DFT results

| Formula | Case | Method | Remark | Result |
|---|---|---|---|---|
| hydroxylated (101) face of α-cristobalite SiO$_{2}$ with 4.9 OH nm⁻² present as single silanols | band of the C-H stretch of CH3 bonded to N (2 modes per cell) at the reacting site after the step O-HfCl3* + Me2NNH2 → O-HfCl2(NHNMe2)* + HCl (earlier: HfCl4 binds at O-H and loses Cl as HCl), 1.6 nm² surface cell | GGA-PBEsol | not checked against measurements; the product may have lower forms; rough, from few k-points | I$_{IR}$ per cell (in-plane, x + y) 9.7 km/mol |
| double-layer WSSe with AbA BcB stacking order and S-terminated outer surfaces (planes S, W, Se, Se, W, S) | 4 GPa pressure applied perpendicular to the layers, first letter is the lowest site, anion sites in capitals | LDA | not checked against measurements | interlayer distance between facing atomic planes 2.809 Å; electrostatic potential step Δφ across the slab (vacuum above minus below) -93.9 mV; frequency of the shearing vibration between rigid layers 26.6 cm^-1; rigid-layer compressional mode frequency 44.2 cm^-1; energy separation of the two uppermost valence bands at the K point 132 meV; V$_{top}$ − V$_{bottom}$ (mean electrostatic potential at each layer's atoms) -88.3 mV |